| Formula | Space group | Case | Theory | Result |
|---|---|---|---|---|
| trigonal Ga2AlAsSb2 | P3m1 | cell parameters taken from Ga2AlPSb2 | r²SCAN | mean distance to the nearest neighbour 2.530 Å; mean distance from the As site to its 4 nearest neighbours 2.503 Å |
| orthorhombic nickel germanide | Pmmn | cell parameters taken from NiSi | PBEsol | mean distance to the nearest neighbour 2.285 Å; mean distance from the Ge site to its 6 nearest neighbours 2.357 Å |
| 1T-TiS2 | P-3m1 | +2.4% shear strain between [1-100] and [11-20] | r2SCAN+D3(BJ) | mean distance to the nearest neighbour 2.405 Å; shortest distance from S to its first shell of neighbours 2.405 Å; longest distance from S to its first shell of neighbours 2.427 Å |
| monoclinic Rb2KTlCl4 | P2/m | cell parameters taken from Rb2KTlBr4 | r²SCAN | mean distance to the nearest neighbour 3.367 Å; mean distance from the Cl site to its 6 nearest neighbours 3.394 Å |